Computed values

formula; space group; case; method; remark; specific surface energy [J m-2]; expt.
ZnRh₅Mo₄ (110) surface; P4/mmm; 3.9 Å film; WC; doubtful: it includes the strain energy of another functional's geometry; 2.94; -
Cu₉Ag (110) surface; Pmmm; 4.2 Å film; PBEsol; -; 1.52; -
Sn₅In₂ (010) surface; Immm; 11.2 Å film; LDA; doubtful: it includes the strain energy of another functional's geometry; 0.53; -
Rh₃W (100) surface; Pmmn; 4.3 Å film; PBEsol; -; 2.72; -
In₅ZnMg₄ (001) surface; P1̄; 13.5 Å film; r2SCAN; -; 0.62; -
SrAgZn2In; Imm2; (100) surface, 6.5 Å film; SevenNet-0 (machine-learned potential); -; 0.57; -
AgBS₂ (001) surface; C2/c; 6.9 Å film; LDA; doubtful: it includes the strain energy of another functional's geometry; 0.52; -
lanthanum titanium trioxide (100) surface; C2/m; 13.1 Å film; MACE-MPA-0 (machine-learned potential); -; 0.43; -
double perovskite OsScCa₂O₆ (010) surface; -; 11.2 Å film; PBEsol; not the ground state; 1.49; -
GaRhCaSr (112̄0) surface; R3m; 6.4 Å film; HSE06; doubtful: it includes the strain energy of another functional's geometry; 0.75; -
PdHf₂Ge₂ (100) surface; P4/mbm; 6.5 Å film; r2SCAN; -; 1.83; -
ZnCaSr₄ (101) surface; P4/mmm; 11.5 Å film; HSE06; doubtful: it includes the strain energy of another functional's geometry; 0.55; -
InAg₂Y₃ (110) surface; P4/mmm; 7.6 Å film; HSE03; doubtful: it includes the strain energy of another functional's geometry; 1.04; -
Au2In2SnBi; R3m; (11-20) surface, 6.9 Å film; PET-OMat-S (machine-learned potential); -; 0.43; -
NiZr₂Si₂ (010) surface; C2/m; 5.8 Å film; r2SCAN; -; 2.44; -
GdNi4As2; P42/mnm; (001) surface, 9.3 Å film; PBEsol; -; 1.76; -
Hf3ZrBi2As2; P3m1; (11-20) surface, 5.9 Å film; PET-OMat-S (machine-learned potential); -; 1.20; -
NiCoFe₂ (112̄0) surface; R3m; 3.7 Å film; LDA; doubtful: it includes the strain energy of another functional's geometry; 3.27; -
Sn₃Pd₂ (0001) surface; P6₃/mmc; 6.5 Å film; HSE06; doubtful: it includes the strain energy of another functional's geometry; 0.83; -
BaIrGa2; R-3m; (11-20) surface, 8.6 Å film; PET-OMat-S (machine-learned potential); -; 0.79; -
Ta3MoN4; P2/m; (110) surface, 7.5 Å film; HSE06; doubtful: it includes the strain energy of another functional's geometry; 2.47; -
CsHO (110) surface; Pnma; 9.2 Å film; r2SCAN+rVV10; -; 0.28; -
AlCu₂ (101̄0) surface; P3̄m1; 3.6 Å film; LDA; doubtful: it includes the strain energy of another functional's geometry; 1.89; -
sodium chloride (001) surface; -; 8.4 Å film; PBEsol+D3(BJ); -; 0.36; surface energy 0.3 J/m² ((001) face, extrapolated to 0 K, cleavage or contact angle)
InAuAs2; C2/m; (010) surface, 7.4 Å film; MACE-MPA-0 (machine-learned potential); -; 0.46; -
TaTiSb (001) surface; I4/mmm; 7.1 Å film; PET-OMat-S (machine-learned potential); -; 0.56; -
In₂NbTa₂Se₆ (101̄1) surface; R32; 10.1 Å film; PBEsol; -; 1.01; -
PdFe₃Mn₂ (010) surface; C2/m; 5.3 Å film; MACE-MPA-0 (machine-learned potential); -; 2.07; -
Zr₃Ba₂O₈ (110) surface; C2/m; 17.2 Å film; SG4; doubtful: it includes the strain energy of another functional's geometry; 0.80; -
Ga₂IrLa₅ (100) surface; Pbam; 19.8 Å film; HSE06; doubtful: it includes the strain energy of another functional's geometry; 0.71; -
RhNb (110) surface; P2₁/m; 9.5 Å film; HSE06; doubtful: it includes the strain energy of another functional's geometry; 2.38; -
AlGa₂Zr₆ (101̄0) surface; P6̄2m; 6.5 Å film; HSE06; doubtful: it includes the strain energy of another functional's geometry; 2.04; -